First-principles data

U₂RhC₂ (I4/mmm) by r2SCAN, quasi-harmonic to first order -> r2SCAN-calculated average linear thermal expansivity at T = 300 K 6.8 ×10⁻⁶ K⁻¹, r2SCAN average linear TEC in the range 300–1000 K 7.5 ×10⁻⁶ K⁻¹, Grüneisen γ (300 K, r²SCAN) 1.34, constant-volume thermal pressure coefficient at 300 K from the r2SCAN functional 3.24 MPa/K
Cd3MnTe4 (I-42m), temperature: 300, grain: 50 by r²SCAN (remark: without scattering by spins) -> phonon thermal conductivity κ<sub>ph</sub> in the direction where it is highest, from the Boltzmann equation with r2SCAN at 300 K 4.86 W/m-K, direction-averaged phonon thermal conductivity of the isotopically pure crystal at 300 K from the Boltzmann transport equation with r2SCAN 4.82 W/m-K, r2SCAN-BTE κ<sub>l</sub> ∥ a at 300 K 4.86 W/m-K, r2SCAN lattice thermal conductivity κ<sub>L</sub> in the b direction at 300 K from the phonon Boltzmann equation 4.86 W/m-K, κ<sub>ph</sub> ∥ c (300 K, BTE, r2SCAN) 4.61 W/m-K
CaBa<sub>2</sub>O<sub>3</sub> (P-3m1) by G0W0@r2SCAN -> calculated difference between the direct and fundamental G0W0 band gaps without excitonic effects 0.13 eV
InKTe<sub>2</sub> (I4/mcm), temperature: 300 by r2SCAN+rVV10 -> phonon thermal conductivity κ<sub>ph</sub> in the direction where it is highest, from the Boltzmann equation with r2SCAN at 300 K 3.06 W/m-K, direction-averaged phonon thermal conductivity of the isotopically pure crystal at 300 K from the Boltzmann transport equation with r2SCAN 1.77 W/m-K, four-phonon (4ph) share of scattering among the phonons responsible for heat transport at 300 K from the Peierls–Boltzmann equation in r2SCAN 13.1 %, Λ<sub>50</sub> at 300 K (phonon BTE, r2SCAN) 22.1 nm, r2SCAN-BTE κ<sub>l</sub> ∥ a at 300 K 1.10 W/m-K, r2SCAN lattice thermal conductivity κ<sub>L</sub> in the b direction at 300 K from the phonon Boltzmann equation 1.10 W/m-K